compound; space group; system; method; remark; result
bare monoclinic HfO2(-111) substrate; -; ordered monolayer of the phosphonic acid C10H6F17O3P (R-PO(OH)2 → RPO3H* + H*, R = 1H,1H,2H,2H-perfluorodecyl, H* on a surface anion), 3.44 molecules per nm², 3 per cell; rev-vdW-DF2; -; "number of gauche bonds in the tails 0 per cell; mean number of bonds to the surface 2 per molecule; mean bond length from the molecule's O to the surface's Hf 2.20 Å"
a-In–Ga–Zn–O with cation ratio In:Ga:Zn = 2:3:1; -; O atom (neighbours Ga at 1.83 Å (which has 4 O), Ga at 1.84 Å (4 O), Zn at 2.35 Å (5 O), In at 2.37 Å (6 O)), defect-free, quenched sample 1; LAK ΔSCF on r2SCAN geometries; "not checked against measurements; a learned potential made the glass"; core-level O 1s binding-energy shift (relative to its element's mean in the defect-free film) 0.23 eV
α-quartz SiO2(0001) surface with 9.7 geminal OH groups per nm²; -; etch step (*O)2SiF2 + H2(g) → (*O)SiHF2 + *OH (H2 breaking the Si-O back bond), 1.44 nm² cell; r2SCAN+rVV10; -; "zero-point correction to the activation barrier (from the adsorbed state) 0.05 eV; zero-point correction to the transition-state energy (relative to the separated reactants) 0.11 eV; zero-point correction to the adsorption energy before reaction 0.06 eV; zero-point correction to the reaction energy (from the separated reactants to the product) 0.24 eV"
asymmetric Σ9 [1-10] (111)//(-1-15) tilt boundary in face-centered cubic iridium; -; -; r²SCAN; this method missed its lab check; "grain boundary energy 1.493 J/m²; excess volume per area 0.27 Å"
SiCl4 on clean Mo(110); -; coverage 0.89 per nm², intact; r2SCAN+rVV10; at best metastable, as a reacted form is lower in r2SCAN+rVV10; "shortest bond from adsorbate Cl to surface Mo 2.75 Å; largest change in Si-Cl bond length on adsorption 0.025 Å"
polar o-HfO2 with 3.12% of the cations replaced by Ba and 1.56% of the O sites left vacant as compensation; -; (111) film at -1% biaxial strain, one quasi-random Hf31BaO63 cell; LDA; not checked against measurements; "lattice constant a 5.180 Å; lattice constant b 4.961 Å; lattice constant c 5.001 Å"
oxygen interstitial defect in a-In-Zn-O, In/Zn = 1/2; -; at a site where it rests at charge 0 as a peroxide ion, with O bonded to Zn at 1.95 Å, Zn at 2.30 Å, In at 2.31 Å, and O bonded to Zn at 1.93 Å, Zn at 2.11 Å, Zn at 2.41 Å, Fermi level at the conduction band minimum, against ½O2; DD-PBE0; "a learned potential made the glass; not checked against measurements, and a related check on crystals missed; one site in one model"; "formation energy (charge 0) 0.48 eV; formation energy (charge -2) -1.22 eV"
(111) face of bare gold; -; ordered monolayer of the phosphonic acid C18H39O3P (R-PO(OH)2 → RPO3H* + ½ H2, R = octadecyl), 3.92 molecules per nm², 2 per cell; rev-vdW-DF2; "this kind of calculation missed its lab check; such changes were mostly too negative; without the herringbone reconstruction"; change in work function on coating -0.84 eV
polar orthorhombic (Pca21) Hf0.5Zr0.5O2 with Al on 3.12% of the cation sites, Ga on 3.12% of the cation sites and compensating vacancies on 1.56% of the O sites; -; stress-free, one quasi-random Hf15Zr15AlGaO63 cell; r²SCAN; not checked against measurements; "Hill bulk modulus 196 GPa; Hill shear modulus 90 GPa"
gas-phase reaction IrH(CO)4 → Ir(CO)4 + H; -; -; CCSD(T)//PBE0-D3(BJ); not checked against measurements; reaction enthalpy at 298 K 312.3 kJ/mol
β-Si3N4(0001) with surface densities of 6.0 NH2/nm² and 6.0 NH/nm²; -; etch step (*N)2(*NH)Si(NH2) + HF(g) + NH3(g) → (*N)(*NH)SiF(NH2) + *NH + NH3(g) (HF breaking the Si-N back bond (to *N), with NH3 as the proton's relay), 1.50 nm² cell; r2SCAN+rVV10; not checked against measurements; co-adsorption energy of both molecules before reaction (negative if bound) -1.23 eV
Co(CH2CCH2)(CO)(ads) → Co(CH2CCH2)(ads) + CO(ads) on Co(0001); -; -; rev-vdW-DF2; this method missed its lab check; activation barrier from the adsorbed reactant 0.49 eV
Si2H6(ads) on Cu(111); -; -; detailed balance with unit sticking on rev-vdW-DF2; "this method missed its lab check on binding energies; an adsorbate has partly split"; "log10 of the desorption rate constant in s⁻¹ (200 °C) 6.5; log10 of the desorption rate constant in s⁻¹ (300 °C) 8.2; log10 of the desorption rate constant in s⁻¹ (400 °C) 9.4"
AlAs; F-43m; full screw dislocation, Burgers vector 1/2⟨110⟩, line along ⟨110⟩, core structure: shuffle set, in the middle of a six-membered ring, dipole array with cores 20 Å apart; r²SCAN; not checked against measurements; "prelogarithmic elastic factor 0.336 eV/Å; excess volume per unit length 0.5 Å³/Å"
gas-phase reaction YCl3 → YCl2 + Cl; -; -; a collision-limit estimate on CCSD(T)//PBE0-D3(BJ); not checked against measurements; "log10 of an upper bound on the high-pressure rate constant in s⁻¹ (200 °C) -39.4; log10 of an upper bound on the high-pressure rate constant in s⁻¹ (300 °C) -29.5; log10 of an upper bound on the high-pressure rate constant in s⁻¹ (400 °C) -22.6"
gaseous MoH2Cl3; -; name: trichlorodihydridomolybdenum; ωB97M-V//ωB97X-D3(BJ); spin-contaminated; change in the anion's energy on relaxing from the neutral's geometry -0.65 eV
the gas-phase ion-pair formation e⁻ + CF2ICF2I → CF2ICFI⁺ + F⁻ + e⁻; -; parent molecule: tetrafluoro-1,2-diiodoethane; CCSD(T)//ωB97X-D3(BJ); not checked against measurements; thermochemical threshold energy at 0 K 9.56 eV
homogeneous gas-phase silylation step TaCl5 + SiH4 → Ta(SiH3)Cl4 + HCl; -; -; ωB97X-D3(BJ); -; "activation entropy at 298 K and 1 bar (from separated reactants, singlet path) -128.8 J/(mol K); zero-point contribution to the activation enthalpy (from separated reactants, singlet path) -1.4 kJ/mol"
borosilicate glass with four B to 15 Si (modelled as Si30B8O72); -; reaction Si-O + HF → Si-F + H-O of one molecule with one Si-O bond, at one 1.61 Å bond picked as typical, with the attacked Si bonded to 4 O, and the leaving O to 2 Si at an angle of 148° to the bond; transition-state theory on r2SCAN+rVV10; "not checked against measurements; the glass is a bond-switching model; no tunnelling or back reaction"; "log10 of the prefactor in s⁻¹ (including the zero-point term, 25 °C) 12.6; log10 of the rate constant in s⁻¹ (once the molecule is beside the bond, 400 °C) 1.6; log10 of the rate per bond in s⁻¹ (in equilibrium with the gas at 1 bar, 400 °C) -1.8; log10 of the prefactor in s⁻¹ (including the zero-point term, 400 °C) 11.9; log10 of the rate constant in s⁻¹ (once the molecule is beside the bond, 900 °C) 5.8; log10 of the rate per bond in s⁻¹ (in equilibrium with the gas at 1 bar, 900 °C) 1.3"
amorphous In-Zn-O with In:Zn = 1:1; -; "O atom (bonded to 3 In and 1 Zn; 2.82 Å from the defect) at an O vacancy (charge +2; the missing O was bonded to 2 In and 2 Zn; nearest metals Zn at 2.1 Å, In at 2.3 Å, In at 2.5 Å, Zn at 3.0 Å and Zn at 3.1 Å)"; r²SCAN; "such values missed their lab check; a learned potential made the glass"; "quadrupole coupling C_Q of ¹⁷O 2.45 MHz; field-gradient asymmetry η 0.27"
dissociative attachment of a free electron to SiO(OH) (gas phase, products Si(OH)⁻ and O); -; -; CCSD(T)//ωB97X-D3(BJ); not checked against measurements; thermochemical threshold energy at 0 K 5.24 eV
an isolated pair of neutral C and Zr atoms; -; lowest electronic state found, head-on collision, by centre-of-mass energy; scalar-relativistic PBE0; not checked against measurements; "distance of closest approach (at 1000 eV) 0.397 Å; distance of closest approach (at 3000 eV) 0.2514 Å"
amorphous InGaZnO4 (cooled at 270 K/ps); -; "Ga atom (bonded to 5 O; to 4 O without the defect; 2.69 Å from the defect) at an O vacancy (charge 0; the missing O was bonded to 1 Ga and 2 Zn; nearest metals Ga at 1.5 Å, Zn at 1.7 Å, Zn at 1.9 Å, Ga at 2.7 Å and Ga at 2.7 Å)"; r²SCAN; "such values missed their lab check; a learned potential made the glass; includes a lasting rearrangement of the glass"; "quadrupole coupling C_Q of ⁷¹Ga -25.1 MHz; field-gradient asymmetry η 0.78"
Si(111), with one F on each top Si atom; -; etch step (*Si)3Si• + HBr(g) → (*Si)3SiBr + H(g) (the dangling bond taking Br from HBr), 1.15 nm² cell; r2SCAN+rVV10; -; length of the new Si-Br bond in the product 2.22 Å